DFT results

[DFT (r2SCAN)] Hf2Ge (I4/mcm), Li_{Ge}, 1 in 8: ΔE_sub = 3.06 eV
[PET-OMat-S (machine-learned potential)] titanium diselenide (TiSe2), As_{Se} in a sheet, 1 in 24: ΔE_sub = 1.50 eV
[LAK] Ti6Ir7Al16 (Fm-3m), Mn substituting for Ir (site 1 of 2), 1 in 7 (remark: doubtful: it includes the strain energy of another functional's geometry): ΔE_sub = 3.17 eV
[PET-MAD-S 1.6 (machine-learned potential)] HfNbCoSi2 (C2/m), Zn_{Si} (next to 3 Co, 4 Hf, 1 Nb and 1 Si), 1 in 12: ΔE_sub = 1.71 eV
[hybrid DFT (HSE06)] YSc2Al (P4mm), In_{Al}, 1 in 8: ΔE_sub = -0.10 eV
[DFT (PBEsol)] Fe3Co5 (P4mm), Ru_{Co} (site 1 of 5), 1 in 20: ΔE_sub = 0.55 eV
[MACE-MPA-0 (machine-learned potential)] V7Rh (Im-3m), Ir_{Rh}, 1 in 4: ΔE_sub = -0.75 eV
[DFT (r2SCAN)] nickel rhodite (NiRh2O4) (I4_1/amd), N_{O}, 1 in 16 (remark: doubtful: the cell isn't fully relaxed): ΔE_sub = 1.47 eV